DFT results

Crystal; Space group; System; Method; Remark; Result; measured
wurtzite MgSe; No. 186; neutral Mg on the Se site, 36-atom simulation cell; DFT (PBEsol); doubtful: a label or description may not fit the structure that was computed; "calculated largest gap near EF 1.821 eV; calculated energy gap between occupied and unoccupied states 0.000 eV"; undoped MgSe (zinc blende, F-43m): band gap 4.05 eV (300 K)
AgF2; I4/mcm; (101) surface, 11.1 Å film; DFT (r2SCAN); -; "mean NN distance 2.030 Å; separation of the film's two opposite outermost atomic planes 10.64 Å; minimum interatomic distance 1.972 Å"; -
HfTiSe3Te; No. 156; I on the Te site, sublattice concentration 1/4; HSE06+D3(BJ); -; density of electronic states g(E) within roughly 0.4 eV on either side of the Fermi level 0.327 states/eV per atom; -
C15 TaV2; Fd-3m; Mn substituting for Ta, 1 in 8; optPBE-vdW; -; "density of electronic states g(E) within roughly 0.4 eV on either side of the Fermi level 1.262 states/eV per atom; net spin magnetic moment per cell 0.076 μ_B; maximum local spin moment 1.856 μ_B"; -